Calculated properties

| crystal | space group | system | theory | remark | result |
|---|---|---|---|---|---|
| amorphous InGaO_x (In/Ga = 1/2) | - | Ga atom (bonded to 4 O; 3.38 Å from the defect) at an O vacancy (charge 0; the missing O was bonded to 3 Ga; nearest metals Ga at 1.5 Å, Ga at 1.5 Å, Ga at 2.4 Å, Ga at 3.0 Å and Ga at 3.0 Å) | HSE06 on r²SCAN geometries | such values missed their lab check; a learned potential made the glass | C_Q(⁷¹Ga) -25.9 MHz |
| bare (0001) surface of hexagonal La2O3 | - | etch step *LaBr2 + HBr(g) → *LaBr2-Br + H (on 1 O), where Br is shared with La (HBr splitting its H-Br bond; once the site has reacted with 2 HBr), 1.20 nm² surface cell | r²SCAN+rVV10 | the saddle may be that of another motion | La-Br distance at the transition state (a bond that the reaction forms) 5.58 Å; scissile Br–H bond length in the transition structure 1.42 angstrom |
| an extra Sn atom in amorphous silicon oxycarbide with 9% C and no H | - | charge +2, Fermi level at mid-gap, mean over cells' lowest sites | r2SCAN | not checked against measurements; the glass is a bond-switching model | solution energy with respect to elemental bulk Sn 2.29 eV; solution energy relative to a free Sn atom -0.84 eV |
| otherwise bare AlAs(110) | - | reaction C2H5* + H* → C2H6(g) (recombinative desorption) at two bonded surface atoms (Al-C2H5 and As-H), 1.36 nm² surface cell | transition-state theory on HSE06-D3(BJ)//r²SCAN+rVV10 | r2SCAN+rVV10 missed its lab check on barriers; a higher saddle may lie on the way | base-10 logarithm of the barrier-crossing rate constant in s⁻¹ at 400 °C 3.2; base-10 logarithm of the barrier-crossing rate constant in s⁻¹ at 550 °C 4.9; base-10 logarithm of the barrier-crossing rate constant in s⁻¹ at 700 °C 6.2 |
| hydroxyl-covered monoclinic HfO2(-111) with OH densities of 2.3 nm⁻² (terminal) and 2.3 nm⁻² (bridging) | - | O atom (bonded to C, and to Hf of the surface) of intact adsorbed COS, 0.76 nm⁻² coverage | HSE06 ΔSCF on r²SCAN+rVV10 geometries | its lab check passed, but had no case like this; at best metastable, as a reacted form is lower | EB(O 1s) (adsorbate-free surface E_vac = 0, calibrated to one experimental line) 536.99 eV; ΔEB(O 1s) relative to the substrate line 1.80 eV |
| reaction Rh(C2H4)2(acac)* → Rh(CH3C(O)CHC(CH2)O)(C2H4)2* + H* on Rh(111) precovered with 15.9 Zn per nm² | - | 1.57 nm² cell, acac: acetylacetonate | harmonic transition-state theory on RPBE//rev-vdW-DF2 | may be too fast, as any rise to the separated fragments isn't counted; the reactant is unbound in this method, so this means little | log10 of the forward rate constant in s⁻¹ at 200 °C -12.3; log10 of the forward rate constant in s⁻¹ at 300 °C -8.1; log10 of the forward rate constant in s⁻¹ at 400 °C -5.1 |
| amorphous In-Ga-Zn oxide (In:Ga:Zn = 10:1:1) | - | O atom (of a hydroxyl; neighbours In at 2.14 Å (which has 6 O), In at 2.25 Å (6 O), In at 2.30 Å (6 O); H at 0.989 Å; 0.99 Å from the defect) at interstitial H (charge +1; as a hydroxyl; nearest metals In at 2.4 Å, In at 2.6 Å, In at 2.7 Å, In at 2.8 Å and In at 3.1 Å) | LAK with a full core hole on r²SCAN geometries | such values missed their lab check; a learned potential made the glass | ΔE_onset (O K-edge XAS, relative to the same atom without the defect) 2.41 eV; O K-edge XAS centroid shift vs. the same atom in the defect-free structure 1.30 eV |
| thermal ALD of CuAl on Al/Cu-terminated η2-CuAl(001) (axes b < c < a) from [Cu(Me-amd)]2, then Al(C2H5)3 | - | doses: 10 Pa for 2 s then 100 Pa for 10 s, with 5 s purges, Me-amd: N,N'-dimethylacetamidinate | a mean-field microkinetic model on r²SCAN+rVV10//rev-vdW-DF2 (worse than guessing on published processes) | this model missed its lab check; growth from the precursor alone may be false; the precursor already loosens a ligand as it lands; the model has no sink for the precursor's carbon, so any that stays limits growth; the cycles deposit an excess of the co-reactant's metal, off the film's composition, with solid AlN favoured; the co-reactant alone keeps depositing its own metal; not yet steady | net areal density of Al atoms added per cycle at 300 °C 85 atoms/nm²; net areal density of Cu atoms added per cycle at 300 °C 4.5 atoms/nm² |
| hydroxylated α-Al2O3(0001) with 15.3 bridging OH per nm² | - | reaction O-H* + Sn(iPr)(NMe2)3 → O-Sn(iPr)(NMe2)2* + HNMe2 (first ligand exchange), 1.37 nm² supercell | HSE06-D3(BJ)//r²SCAN+rVV10 | not checked against measurements; includes a rearrangement after desorption | ΔE_des (gaseous product) -0.68 eV |
| thermal (non-plasma) ALD of Ni on Ni(111), a NiCp2 half-cycle followed by a N2O half-cycle | - | doses: 10 Pa for 2 s then 100 Pa for 10 s, with 5 s purges | a mean-field microkinetic model on r²SCAN+rVV10//rev-vdW-DF2 (worse than guessing on published processes) | this model missed its lab check; the model has no sink for the precursor's carbon, so any that stays limits growth; no growth of Ni, with solid C favoured; that may be false, as this functional puts deposition too far uphill | net areal density of Ni atoms added per cycle at 100 °C 0.00 atoms/nm²; net areal density of Ni atoms added per cycle at 200 °C 0.00 atoms/nm² |
| TiN(111):O (full layer at next-N sites) with H on 1 in 3 O | - | band of the symmetric C-H stretch of CH3 bonded to Si (3 modes per cell) at the reacting site after the step O-H* + SiMe3(NMe2) → O-SiMe3* + HNMe2, cell area 0.9 nm² | PBEsol | not checked against measurements; an idealized termination; the product may have lower forms | IR intensity per cell from the dynamic dipole normal to the surface 21 km/mol |
| gaseous SbCl | - | name: antimony monochloride | binary-encounter-Bethe (BEB) theory on G0W0 levels//ωB97X-D3(BJ) | not checked against measurements | kiz (Maxwellian, Te = 2 eV) 5.3e-16 m³/s; kiz (Maxwellian, Te = 3 eV) 3.4e-15 m³/s; kiz (Maxwellian, Te = 5 eV) 1.8e-14 m³/s; kiz (Maxwellian, Te = 10 eV) 7.7e-14 m³/s |
| ZnSe (zinc selenide) | - | Pd at an interstitial site (Pd_i) | r²SCAN with HSE06 band edges | a lower state may be missing; less sure for a partly filled d or f shell; the host's gap may be too narrow | E(+/0) - E_VBM 0.80 eV; donor ionization energy (+/0) 1.62 eV |
| cubic diamond (carbon) | - | Fe on a lattice site (FeC), charge state +1, S = 1/2, approximately D2d symmetry | r²SCAN on HSE06 geometries | - | N↑ − N↓ summed over all C atoms -0.08 electrons; N↑ − N↓ summed over all Fe atoms 1.08 electrons |
| IrAl | Pm-3m | N at a vacancy of Ir near Ir on Al's site | RPBE + defect scattering theory | not checked against measurements; spin-orbit coupling would change it | specific residual resistivity (dilute limit) 108 μΩ cm per at.% |
| H-covered Si(001)-2×1 with rebonded SB steps | - | reaction SiH3(g) + H* → SiH4(g) (abstraction by a radical) at a surface Si atom that is rebonded to a step, 4.73 nm² surface cell | transition-state theory on RPBE//r²SCAN+rVV10 | r2SCAN+rVV10 missed its lab check on barriers; a barrierless path may exist | log10(rate/s⁻¹) per free site from the gas at 1 Torr, 400 °C 3.0; log10(rate/s⁻¹) per free site from the gas at 1 Torr, 600 °C 3.4; log10(rate/s⁻¹) per free site from the gas at 1 Torr, 800 °C 3.7; log10(rate/s⁻¹) per free site from the gas at 1 Torr, 1000 °C 3.9 |